At the DD-r²SCAN level, vanadium (V, which isn't a vacancy) on Zr's site in monoclinic ZrO2 (P21/c) (net spin 2 μB at charge -1 and 3 μB at charge -2) (remark: from an extrapolated curve; such barriers missed their lab check, and real ones can be far lower) shows an Eb,n (classical, CC diagram, q = -1 before capture) of 0.00 eV.
At the HSE06 level, interstitial H next to interstitial O in monoclinic HfO2 (P21/c) (net spin 1 μB at charge +2 and 0 μB at charge +1, in a metastable form at charge +1) (remark: the pair isn't bound at some charges; one vibration describes it poorly; one charge is only metastable; the host also self-traps holes; from an extrapolated curve; such barriers missed their lab check, and real ones can be far lower) shows a classical thermal barrier for hole capture from the 1D configuration-coordinate model, starting charge state +1 of 0.11 eV and a hole capture barrier from Marcus theory (initial charge state +1) of 0.08 eV.